DFT results

At the RPBE + defect scattering theory level, NbSi2 in P6222 (remark: not checked against measurements; this defect holds the excess only above a site fraction of about 3e-13 at 400 °C) shows a ρ0 per at.% excess Nb (dilute limit, Nb_Si antisites) of 57.7 μΩ-cm.